DFT results

Q: What does r²SCAN give for Ac1 Cu1 S1 Se1 [P21/c, No. 14]?
A: The centroid of the occupied Se 4p PDOS (E_VBM = 0) is -3.00 eV, the n(S 3p) per atom summed over filled states is 4.7 and the centroid of the occupied S 3p PDOS (E_VBM = 0) is -3.02 eV.

Task: estimate the r2SCAN+rVV10 result for La3 S1 Sb2 [Fddd, No. 70].
Answer: minimum La–S interatomic distance 3.07 angstrom and minimum La–Sb interatomic distance 3.16 angstrom